ScInSe2 in R3m, bromine substituting for selenium (Br_Se) (site 2 of 2), sublattice concentration 1/14 by PBEsol => average DOS within approximately ±0.4 eV of the Fermi level 0.308 states/eV per atom
SrCaZnAs2 in Cmc2_1, (010) face, t_film = 8.2 Å by vdW-DF3-opt2 (remark: doubtful: it includes the strain energy of another functional's geometry) => surface formation energy 0.87 J/m2
SrMg6Au4 in P-6m2, neutral magnesium vacancy (V_Mg) (11-fold site), vs. pure elements, 33 atoms/cell by MACE-MPA-0 (machine-learned potential) => E_f 1.39 eV
Ba2HgIn in Immm by r2SCAN => stiffness matrix element C33 39.05 GPa, stiffness matrix element C44 18.78 GPa, polycrystalline Poisson's ratio ν (Hill average) 0.261, longitudinal wave speed c_L in a polycrystal 2.611 km s⁻¹, S-wave velocity of the polycrystalline material 1.486 km s⁻¹, θ_D from the mean sound velocity 146.8 K
CaAg3In in I4mm, (100) face, t_film = 6.2 Å by PBEsol => WF 3.52 eV
YZn4Ga2 in Cmmm, (110) face, t_film = 3.9 Å by LDA => average DOS within approximately ±0.2 eV of the Fermi level 0.577 states/eV per atom
Sc3AgIn2 in P-3m1, (10-10) surface, 4.3 Å film by PBEsol => WF 3.58 eV
Zr6Al2P in P-62m, (10-10) surface, 19.5 Å film by r2SCAN => surface formation energy 2.00 J/m2
Ca2Pd3Ga in R-3m by WC (remark: doubtful: it includes the strain energy of another functional's geometry) => ΔH_f -0.80 eV/atom
Ba3SiI2 in Fddd, (010) face, t_film = 10.4 Å by HSE06 => calculated lowest direct band-gap energy E_dir 0.835 eV
Sr2RuRhSi2 in P-4m2, germanium substituting for silicon (Ge_Si), doped with 25% germanium by PBEsol => average DOS within approximately ±0.4 eV of the Fermi level 0.528 states/eV per atom
BaCoSO in P2_1/m, arsenic substituting for sulfur (As_S), sublattice concentration 1/8 by r2SCAN => net spin magnetization integrated over the cell 1 μ_B, highest spin moment of any atom 2.381 μ_B
MgTl2SiSe4 in I-42m by r2SCAN => calculated widest band gap in the vicinity of the Fermi level 1.000 eV, calculated ε(lowest unoccupied) − ε(highest occupied) 1.000 eV
Zr3Ni4Sb2As2 in Fmm2, neutral arsenic-on-antimony antisite defect (As_Sb), vs. pure elements, 33 atoms/cell by HSE06 (remark: doubtful: it includes the strain energy of another functional's geometry) => E_f -0.24 eV
InGa4As4Sb in Imm2, (100) face, t_film = 8.3 Å by r2SCAN => ionization potential 4.95 eV
HfZr3Ir4Ni4 in Cm by r2SCAN => calculated density 12.76 g/cm3, average nearest-neighbour interatomic distance 2.600 angstrom, lattice parameter along the a axis 8.349 angstrom, cell length b 10.04 angstrom, unit-cell edge length c 4.981 angstrom, ∠(a, c) of the conventional cell 114.8 degrees
CsKCd2P2 in P-3m1 by PET-MAD-S 1.6 (machine-learned potential) => G_Hill 22.09 GPa, Hill-averaged Young's modulus 54.14 GPa, stiffness matrix element C11 90.33 GPa, stiffness matrix element C12 28.39 GPa, stiffness matrix element C13 11.13 GPa, stiffness matrix element C33 41.52 GPa
ordered ZnS0.6Te0.4 in Cm, neutral tellurium-on-sulfur antisite defect (Te_S) (site 1 of 3), vs. pure elements, 30 atoms/cell by r2SCAN => E_f 0.87 eV
Zn2Sn2P3Sb in C2, selenium substituting for antimony (Se_Sb), sublattice concentration 1/4 by HSE06 (remark: doubtful: the k-mesh, or the interpolation on it, may be too coarse) => calculated widest band gap in the vicinity of the Fermi level 0.794 eV
UHg2 in P6/mmm, (11-20) face, t_film = 5.1 Å by HSE06 => net magnetization 1.21 μ_B/atom
CaMgS2 in Cmcm, (001) face, t_film = 13.7 Å by SG4 => surface formation energy 0.33 J/m2
YBi3Mo4N12 in C2 by DSH => calculated electronic band gap 1.75 eV
HfFeGe in I4/mmm, (100) face, t_film = 3.7 Å by PBEsol+SOC => average DOS within approximately ±0.2 eV of the Fermi level 1.032 states/eV per atom, highest spin moment of any atom 1.548 μ_B, max. abs. orbital moment on a single atom 0.053 μ_B
Sr2Ag2Ga in C2/c, (100) face, t_film = 10.0 Å by r2SCAN => average nearest-neighbour interatomic distance 2.910 angstrom, slab thickness d between the centres of the outermost atoms 8.319 angstrom, minimum interatomic distance 2.689 angstrom
NbCu2 in P6/mmm, (10-10) face, t_film = 11.0 Å by r²SCAN+D3(BJ)-ATM => average DOS within approximately ±0.2 eV of the Fermi level 0.644 states/eV per atom
ordered InP0.375As0.625 in R3m, neutral phosphorus vacancy (V_P) (site 1 of 3), vs. pure elements, 48 atoms/cell by MACE-MPA-0 (machine-learned potential) => E_f 1.93 eV
Y2VO5 in C2/c by r²SCAN+D3(BJ) => calculated ε(lowest unoccupied) − ε(highest occupied) 0.697 eV
InGa4As2Sb3 in I-4m2, (100) face, t_film = 6.4 Å by r²SCAN+rVV10 => surface formation energy 0.70 J/m2
Zr3Al2O in P4132 by OFR2 => average DOS within approximately ±0.4 eV of the Fermi level 0.500 states/eV per atom
Mg2MnIr5B2 in P4/mbm, Cu substituting for Ir (4-fold site), 1 in 20 by HSE06 (remark: not the ground state; doubtful) => net spin magnetization integrated over the cell 15.74 μ_B
Ta8Ag in I4/mmm, indium substituting for silver (In_Ag), sublattice concentration 1/5 by r²SCAN+SOC (remark: doubtful: it includes the strain energy of another functional's geometry) => substitution energy -0.71 eV
PbCd3SSe3 in Pmm2 by CAM-B3LYP => calculated widest band gap in the vicinity of the Fermi level 3.886 eV, calculated ε(lowest unoccupied) − ε(highest occupied) 3.886 eV